formula  symmetry  theory  result
Cd2V2O7  C2/m  r²SCAN  electron DOS mass m_de 2.8 mₑ; conduction band effective density of states N_c at 300 K 1.2e+20 cm^-3; energy separation between the two lowest conduction bands 0.34 eV; m_h* 2.2 mₑ; density-of-states mass m_d* for holes 3.4 mₑ; N_v at 300 K 1.6e+20 cm^-3
cubic InKCs₂H₆  Fm-3m, #225  r²SCAN  electron DOS mass m_de 0.37 mₑ; conduction band effective density of states N_c at 300 K 5.7e+18 cm^-3; energy separation between the two lowest conduction bands 3.42 eV; m_h* 8.3 mₑ; density-of-states mass m_d* for holes 21 mₑ; N_v at 300 K 2.3e+21 cm^-3
monoclinic Ga₂InBa₃O₈  C2/m, #12  r²SCAN  electron DOS mass m_de 4.2 mₑ; conduction band effective density of states N_c at 300 K 2.2e+20 cm^-3; gap to the next-higher conduction band in the same spin channel 3.20 eV; exchange splitting between the conduction band minima of the two spin channels 2.37 eV; m_h* 2.3 mₑ; density-of-states mass m_d* for holes 5.8 mₑ
Mg30CoMnO32  P4/mmm  r²SCAN+U  electron DOS mass m_de 11 mₑ; conduction band effective density of states N_c at 300 K 9.8e+20 cm^-3; gap to the next-higher conduction band in the same spin channel 1.01 eV; exchange splitting between the conduction band minima of the two spin channels 1.08 eV; m_h* 4.8 mₑ; density-of-states mass m_d* for holes 5.0 mₑ
monoclinic Ba₄Sb₂O  P2₁/m, #11  r²SCAN+rVV10  electron DOS mass m_de 0.60 mₑ; conduction band effective density of states N_c at 300 K 1.2e+19 cm^-3; energy separation between the two lowest conduction bands 0.47 eV; m_h* 0.76 mₑ; density-of-states mass m_d* for holes 1.8 mₑ; N_v at 300 K 5.9e+19 cm^-3
triclinic C₂₂H₁₈Cl₂N₂Pd  P-1, #2  r²SCAN+rVV10  electron DOS mass m_de 10 mₑ; conduction band effective density of states N_c at 300 K 8e+20 cm^-3; energy separation between the two lowest conduction bands 0.18 eV; m_h* 36 mₑ; density-of-states mass m_d* for holes 13 mₑ; N_v at 300 K 1.1e+21 cm^-3
cubic MgRa₂PoO₆  Fm-3m, #225  r²SCAN  electron DOS mass m_de 0.25 mₑ; conduction band effective density of states N_c at 300 K 3.1e+18 cm^-3; m_h* 2.3 mₑ; density-of-states mass m_d* for holes 9.7 mₑ; N_v at 300 K 7.5e+20 cm^-3; energy offset between the first and second valence bands 0.00 eV
monoclinic C₁₃H₁₄N₄OS  P2₁, #4  r²SCAN+rVV10  electron DOS mass m_de 4.8 mₑ; conduction band effective density of states N_c at 300 K 2.6e+20 cm^-3; energy separation between the two lowest conduction bands 0.00 eV; m_h* 32 mₑ; density-of-states mass m_d* for holes 20 mₑ; N_v at 300 K 2.3e+21 cm^-3
trigonal Ni₂BaF₆  P-31m, #162  r²SCAN+U  electron DOS mass m_de 10 mₑ; conduction band effective density of states N_c at 300 K 7.9e+20 cm^-3; gap to the next-higher conduction band in the same spin channel 0.01 eV; exchange splitting between the conduction band minima of the two spin channels 0.33 eV; m_h* 6.6 mₑ; density-of-states mass m_d* for holes 5.2 mₑ
monoclinic ThCu₂Na₂S₄  C2/m, #12  r²SCAN  electron DOS mass m_de 1.4 mₑ; conduction band effective density of states N_c at 300 K 4.4e+19 cm^-3; energy separation between the two lowest conduction bands 0.83 eV; m_h* 1.2 mₑ; density-of-states mass m_d* for holes 2.8 mₑ; N_v at 300 K 1.2e+20 cm^-3
monoclinic PuMn₃Li₂S₆  C2/m, #12  r²SCAN  electron DOS mass m_de 5.4 mₑ; conduction band effective density of states N_c at 300 K 3.1e+20 cm^-3; gap to the next-higher conduction band in the same spin channel 0.19 eV; m_h* 1.7 mₑ; density-of-states mass m_d* for holes 5.5 mₑ; N_v at 300 K 3.2e+20 cm^-3
tetragonal Mo₂MnCaO₈  I-4m2, #119  r²SCAN+U  electron DOS mass m_de 1.5 mₑ; conduction band effective density of states N_c at 300 K 4.8e+19 cm^-3; gap to the next-higher conduction band in the same spin channel 0.25 eV; m_h* 4.6 mₑ; density-of-states mass m_d* for holes 4.0 mₑ; N_v at 300 K 2e+20 cm^-3